AuGeAs (space group C2) by r2SCAN+rVV10 → lattice thermal conductivity along the a axis at 300 K from the Boltzmann transport equation with r2SCAN 14.92 W m⁻¹ K⁻¹, b-axis κl at T = 300 K obtained by solving the BTE with the r²SCAN functional 24.48 W m⁻¹ K⁻¹, lattice thermal conductivity along the c axis at 300 K (BTE, r2SCAN) 25.35 W m⁻¹ K⁻¹, phonon mean free path at 50% cumulative lattice thermal conductivity at 300 K (BTE, r2SCAN) 187.0 nm, direction-averaged phonon thermal conductivity of the isotopically pure crystal at 300 K from the Boltzmann transport equation with r2SCAN 20.74 W m⁻¹ K⁻¹, four-phonon (4ph) share of scattering among the phonons responsible for heat transport at 300 K from the Peierls–Boltzmann equation in r2SCAN 8.0 %
τ-Co20Al3B6, double counting: fixed, bands: r2scan, kelvin: 1200 by r2SCAN+DMFT at 1200 K with a fixed double counting, paramagnetic, with an assumed rate for phonons → paramagnetic-state electrical resistivity at 1200 K from dynamical mean-field theory 112 μΩ·cm
LiNbO3-type ZnTiO3, temperature: 300, mass of: Zn, mass: 25.0 by Boltzmann equation in r2SCAN+U, with Zn's mass set to 25 → average lattice thermal conductivity at 300 K (BTE, r2SCAN+U) with the atomic mass of one element changed 6.55 W m⁻¹ K⁻¹, κL along the highest-κL direction with one element's mass modified (BTE, r²SCAN+U, 300 K) 7.17 W m⁻¹ K⁻¹, smallest principal value of the lattice thermal conductivity tensor at 300 K from the Boltzmann transport equation with r²SCAN+U and a modified mass for one element 6.24 W m⁻¹ K⁻¹, ratio of κph in the most conductive direction to that in the least conductive at 300 K with one element assigned a different mass (BTE, r2SCAN with Hubbard U) 1.15, directionally averaged lattice thermal conductivity of the isotopically pure crystal at 300 K from the Boltzmann transport equation using r²SCAN+U, with an altered atomic mass for one element 6.58 W m⁻¹ K⁻¹, average frequency-normalised phonon broadening at 300 K from Boltzmann transport in r2SCAN+U with a modified mass for one element 2.68 %
CrF3 (space group R-3c) by HSE06 → mean free path above which phonons carry half of the heat at 300 K (Boltzmann transport, HSE06) 17.6 nm, four-phonon scattering fraction for heat-carrying phonons at 300 K (BTE, HSE06) 7.8 %
Pd6Ag3Te (space group C2/m) by r²SCAN → compression modulus 143 GPa
CaTeO4 (space group Pbcn), temperature: 300, mass of: Ca, mass: 87.6 by Boltzmann equation in r2SCAN, with Ca's mass set to 87.6 → orientation-averaged phonon thermal conductivity at 300 K from the Boltzmann transport equation using r²SCAN and a modified mass for one element 5.00 W m⁻¹ K⁻¹, lattice thermal conductivity along the most conductive direction at 300 K (BTE, r2SCAN, atomic mass of one element changed) 6.96 W m⁻¹ K⁻¹, lattice thermal conductivity along the least conductive direction at 300 K (BTE, r2SCAN, one element's atomic mass modified) 3.43 W m⁻¹ K⁻¹, κL,max/κL,min at 300 K (r²SCAN, BTE, mass of one element modified) 2.03, isotopically pure average lattice thermal conductivity at 300 K (r2SCAN, BTE, one element's mass changed) 5.08 W m⁻¹ K⁻¹, mean relative phonon linewidth at 300 K (BTE, r2SCAN, one element's mass changed) 1.49 %
Ba2ZnO3 (space group C2/c) by Boltzmann equation in r2SCAN → off-diagonal share of the lattice thermal conductivity at 300 K from r2SCAN Boltzmann transport 20.45 %, anisotropy factor κ_lat(max)/κ_lat(min) at T = 300 K from the BTE with the r2SCAN meta-GGA 1.23, minimum principal component of κph(300 K) from the BTE at the r²SCAN level 1.79 W m⁻¹ K⁻¹, mean fractional phonon linewidth at T = 300 K from r²SCAN Boltzmann transport calculations 4.06 %, r2SCAN BTE lattice thermal conductivity at 300 K, averaged over x, y and z 1.95 W m⁻¹ K⁻¹, isotropically averaged lattice contribution to the thermal conductivity for a crystallite size of 20 nm at 300 K (DFT, r2SCAN) 1.11 W m⁻¹ K⁻¹
TaNb2Au (space group Cmmm) by r²SCAN → net magnetization 0.00 Bohr magnetons per atom
Ti8ON3 (space group P2/m), spin-orbit: if heavy by isotropic Eliashberg theory in r2SCAN → superconducting critical temperature Tc from the isotropic Eliashberg equations 0.0 K
HgGa4As4S (space group R3m) by r²SCAN → high-frequency dielectric constant ε∞ (r2SCAN) 11.24
NaHgCl3 (space group Pnma) by r2SCAN+rVV10 → net magnetization 0.00 Bohr magnetons per atom
MgW3N4 (space group Pm-3m), start: r²SCAN by G0W0 from r2SCAN → excited-electron lifetime at 2 eV from one-shot GW 3.1 fs, single-shot GW inelastic MFP of excited electrons at 2 eV 1.43 nm, τh at 2 eV (G₀W₀) 3.2 fs, hole IMFP at 2 eV (G0W0) 2.7 nm, single-shot GW inelastic MFP of excited electrons at 5 eV 0.9 nm
Y3Mg2Os (space group P4/mmm), spin-orbit: if heavy by the Boltzmann equation for a metal (r2SCAN, scaled by Ziman's formula, with PBEsol's spin-orbit correction) → ρph(77 K) from Ziman's formula (r2SCAN, with any SOC correction) 5.25 μΩ·cm
NbPSe (space group Immm), wavelength: 555, thickness: 200 by PBEsol, from the optical spectrum → Drude plasma frequency 3.26 eV
TaNiGe (space group Pnma) by r²SCAN → enthalpy of formation -0.45 eV/atom
InGaTe (space group P3m1) by r2SCAN+rVV10, harmonic → r2SCAN+vdW rms vibrational amplitude of Te per Cartesian direction at 298 K 0.1119 Å
HfNi4Pd (space group F-43m) by linear response in LDA → Stoner factor (maximum value) 0.74
VMo2O6 (space group P42/mnm) by time-dependent r2SCAN → energy loss at the strongest EEL peak by time-dependent density functional theory 28.0 eV
Ge(TeO3)2 (space group P2_1/c) by Boltzmann equation in r2SCAN → off-diagonal share of the lattice thermal conductivity at 300 K from r2SCAN Boltzmann transport 2.77 %, anisotropy factor κ_lat(max)/κ_lat(min) at T = 300 K from the BTE with the r2SCAN meta-GGA 2.48, lattice thermal conductivity along the least conductive direction at 300 K (r2SCAN) 4.57 W m⁻¹ K⁻¹, mean fractional phonon linewidth at T = 300 K from r²SCAN Boltzmann transport calculations 1.30 %, r2SCAN BTE lattice thermal conductivity at 300 K, averaged over x, y and z 7.38 W m⁻¹ K⁻¹
Zn3Al2Te6(02-21) (space group R3) by r²SCAN → surface energy per unit area 0.41 J/m2
K2Li2Te5 (space group Cmcm) by r2SCAN+rVV10 → V/N 31.5 A^3/atom
Tc2Fe3Al3 (space group Immm) by r²SCAN → net magnetization 0.00 Bohr magnetons per atom
orthorhombic TeF6(010) by r2SCAN+rVV10 → surface energy per unit area 0.11 J/m2
sodalite-type Ca4Al6O13 by r²SCAN → lattice thermal conductivity along the a axis at 300 K from the Boltzmann transport equation with r2SCAN 6.15 W m⁻¹ K⁻¹, b-axis κl at T = 300 K obtained by solving the BTE with the r²SCAN functional 6.15 W m⁻¹ K⁻¹, lattice thermal conductivity along the c axis at 300 K (BTE, r2SCAN) 6.15 W m⁻¹ K⁻¹, phonon mean free path at 50% cumulative lattice thermal conductivity at 300 K (BTE, r2SCAN) 50.6 nm, direction-averaged phonon thermal conductivity of the isotopically pure crystal at 300 K from the Boltzmann transport equation with r2SCAN 6.76 W m⁻¹ K⁻¹, four-phonon (4ph) share of scattering among the phonons responsible for heat transport at 300 K from the Peierls–Boltzmann equation in r2SCAN 6.7 %
MgZn7Se8 (space group F-43m) by r²SCAN → enthalpy of formation -0.92 eV/atom
TlGaTe2 (space group I4/mcm) by HSE06 → net magnetization 0.00 Bohr magnetons per atom
HfVO4 (space group P2/c), temperature: 300 by Boltzmann equation in r2SCAN+U (remark: without scattering by spins) → average lattice thermal conductivity at 300 K (r2SCAN+U) 8.30 W m⁻¹ K⁻¹, κ_lat along the lowest-conductivity axis (T = 300 K, BTE, r²SCAN+U) 6.02 W m⁻¹ K⁻¹, lattice thermal conductivity anisotropy κ_max/κ_min at 300 K (r2SCAN+U, BTE) 1.61
BaZnO2 (space group P3121), (10-10) surface by r2SCAN+rVV10 → surface energy per unit area 1.15 J/m2
Cr2AlC MAX phase (space group P6_3/mmc), wavelength: 633, thickness: 10 by PBEsol, from the optical spectrum → Drude plasma frequency 3.96 eV
K2Nb3Cl9 (space group C2/m) by HSE06 → theoretical Eg (direct) 1.56 eV
Ca5As3 (space group P6_3/mcm) by r2SCAN+rVV10 → V/N 25.9 A^3/atom
Cu2O (space group Pn-3m) by r²SCAN → net magnetization 0.00 Bohr magnetons per atom